{"compound": "NaSrP", "space_group": "P-62m", "method": "r2SCAN+rVV10", "lowest optical vibration at Γ [cm⁻¹]": 93, "highest vibration at Γ, with the longitudinal shift [cm⁻¹]": 290, "mean frequency of the polar vibrations [cm⁻¹]": 168}
{"compound": "AlMoO₂(OH)₂", "space_group": "P2₁", "method": "r2SCAN+U", "lowest optical vibration at Γ [cm⁻¹]": 184}
{"compound": "Fe5RuBe4Si6", "space_group": "I4/mmm", "method": "r²SCAN", "lowest optical vibration at Γ [cm⁻¹]": 162, "highest vibration at Γ, without the longitudinal shift [cm⁻¹]": 598}
{"compound": "MgSb₂S₄", "space_group": "R3̄m", "method": "r2SCAN+rVV10", "lowest optical vibration at Γ [cm⁻¹]": 38, "highest vibration at Γ, with the longitudinal shift [cm⁻¹]": 337, "mean frequency of the polar vibrations [cm⁻¹]": 83}
{"compound": "SiTeO₄", "space_group": "P2₁/m", "method": "r2SCAN+D4", "lowest optical vibration at Γ [cm⁻¹]": 64, "highest vibration at Γ, with the longitudinal shift [cm⁻¹]": 1118, "static permittivity across the layers": 6.44}
{"compound": "GdFeO₃ (gadolinium orthoferrite)", "space_group": "R3c", "method": "r2SCAN+U", "lowest optical vibration at Γ [cm⁻¹]": 112}
{"compound": "Ti2RuO6", "space_group": "P42/mnm", "method": "r²SCAN", "lowest optical vibration at Γ [cm⁻¹]": 70}
{"compound": "Rb2Mg3Te4", "space_group": "Pm", "method": "r2SCAN+rVV10", "lowest optical vibration at Γ [cm⁻¹]": 33, "highest vibration at Γ, with the longitudinal shift [cm⁻¹]": 311, "mean frequency of the polar vibrations [cm⁻¹]": 57}